With SCAN, we obtain for La4Ga2SbP (space group Amm2) a density of 5.76 g/cm³ and a states at Fermi level of 0.53 per eV per atom.
With DFT-r2SCAN, we obtain for PaSc$_3$OsPt$_3$Sb$_4$ (space group #160) a density of 10.14 g/cm³, an energy above competing phases of 62 meV/atom and a cohesive energy of 5.52 eV/atom.
With r²SCAN+rVV10, we obtain for NiP$_2$Se$_7$ (space group #5) a density of 4.71 g/cm³, an energy above competing phases of 107 meV/atom and a cohesive energy of 3.14 eV/atom.
Calculations on CuZr$_2$N$_3$ (space group #160) with DFT-r2SCAN yield a density of 5.55 g/cm³, an energy above competing phases of 158 meV/atom and a cohesive energy of 6.19 eV/atom.